formula	case	functional	remark	result
amorphous mixed oxide of indium, gallium and zinc in the atomic proportions 10:1:1	H on metal at interstitial H (charge -1)	LAK on r2SCAN geometries	such values missed their lab check, which had only other elements; a learned potential made the glass; some sites aren't minima in HSE06; some sites include a lasting rearrangement of the glass; most sites probably have a lower form	²H C_Q magnitude (mean of 28 sites) 0.052 MHz; smallest ²H NMR quadrupolar coupling magnitude C_Q in a set of 28 sites 0.021 MHz; maximum magnitude of the ²H quadrupolar coupling constant C_Q over 28 sites 0.099 MHz; standard deviation (1σ) of the magnitude of the ²H quadrupolar coupling constant C_Q over 28 sites 0.018 MHz; average absolute quadrupolar coupling constant C_Q of H-2, 5 sites bonded to 1 In 0.054 MHz; average absolute quadrupolar coupling constant C_Q of H-2, 16 sites bonded to 2 In 0.053 MHz
Si–H bond-breaking reaction of the model silicon cluster SiH(SiH$_3$)F-H with OH⁻ in water	3 additional explicit water molecules, 1 M etchant, associative mechanism	PBE0-D3(BJ)/SMD//B3LYP-D4	this method missed its lab check; the change with temperature is unreliable; another path, with a much lower barrier, may be taken instead; rough, as its top isn't a saddle	log₁₀(k$_{TST}$/s⁻¹) per bond (80 °C, [etchant] = 1 M) 7.2
clean monoclinic HfO$_2$(001) surface	intact adsorbed AlCl3, θ = 0.95 nm⁻²	r2SCAN on r2SCAN+rVV10 geometries	the surface is metastable, as it has a lower form; at best metastable, as a reacted form is lower	ΔE$_{vac}$ relative to the adsorbate-free surface 0.88 eV
Ru(CH3NC(CH3)NCH2)(Me-amd) adsorbed on Al/Ru-terminated RuAl(110)	Me-amd: N,N'-dimethylacetamidinate	rev-vdW-DF2	this method missed its lab check	E$_{form}$ using solid Ru and CH$_4$, NH$_3$ and H$_2$ gases as references 6.76 eV
a Ge dangling bond (backed by two Si and one Ge) with N in place of the Ge near the interface of SiO2 on relaxed Si0.5Ge0.5(001)	1.4 Å into the Si0.5Ge0.5 from interface 1	r2SCAN	one site in one model; one charge is only metastable; the same calculation in HSE06 missed its lab check	energy of the 0/-1 transition level relative to the valence-band edge of Si$_{0.5}$Ge$_{0.5}$ 0.84 eV; energy of the -1/-2 transition level relative to the valence-band edge of Si$_{0.5}$Ge$_{0.5}$ 0.89 eV
SrO-terminated (001) surface of tetragonal SrTiO$_3$, bare before adsorbing 5.0 HBr per nm²	1.21 nm² surface cell	r2SCAN+rVV10	a rebuilt layer, which a real surface needn't reach; from a provisional projection	bond-averaged H-O ICOHP for added H atoms with O coordination number 1 -9.42 eV; mean hydrogen–oxygen bond order (ICOBI) for added hydrogen bound to 1 O 0.75
a-In-Zn-O (cation ratio In:Zn = 2:1)	In atom (bonded to 6 O at 2.14 to 2.27 Å), quenched, defect-free, sample ID 6	r2SCAN with semicore states	such values missed their lab check, which had only other elements; a learned potential made the glass	QCC C_Q for In-115 -146 MHz
4H-silicon carbide	complex formed by carbon-site fluorine and antisite carbon on the silicon sublattice, Si_h–C_k site pair, total magnetization 0 μ_B (q = +1) and 1 μ_B (q = 0)	r2SCAN	may be a broken-symmetry spin state; such values missed their lab check	E$_{rel}$ (q = +1, from the q = 0 geometry) 0.64 eV; E$_{rel}$ (q = 0, from the q = +1 geometry) 0.69 eV